Calculated properties

Compound & Symmetry & Theory & E_form [eV/atom] \\
\hline
ordered ZnS0.5Se0.25Te0.25 & I-4, no. 82 & LDA & -0.72 \\
NaCaCO3F & P-6m2, no. 187 & SevenNet-0 (machine-learned potential) & -2.41 \\